Calculated properties

B2 Li2 Se5 (C2/c) by DFT (r2SCAN) -> number of electrons in occupied 2p states per B atom 2.4, number of electrons in occupied 4p states per Se atom 4.4, band center ε_4p − E_VBM of occupied Se states -2.80 eV